Gold substituting for lead (Au_{Pb}) in zero-dimensional perovskite tetracesium lead hexabromide (1-in-4 replacement) was studied in r²SCAN, where its total magnetization of the cell equals 1 μB and its max. atomic spin moment ms equals 0.399 μB. Within SCAN, a neutral germanium vacancy (V_{Ge}) (site 1 of 2) in TiGe3O8 (P2/m, no. 10) (calculated in a cell of 48 atoms) (remark: doubtful: the moment doesn't fit the electron count, so bands are partly filled on this k-mesh) is found to have a total magnetization of the cell of 3.568 μB and a max. atomic spin moment ms of 0.691 μB.